Simulation summary

compound; symmetry; system; functional; remark; E_surf [J m⁻²]; experiment
AuCu4(10-11) slab; R-3m, No. 166; slab thickness = 6.9 Å; r2SCAN+rVV10; doubtful: it includes the strain energy of another functional's geometry; 1.55; Cu0.8Au0.2 (alloy): mean surface energy = 1.16 J/m² (1123 K)